CrAcOTe<sub>2</sub> (C2/m, no. 12) by DFT-r2SCAN -> net moment 0.0 μB/atom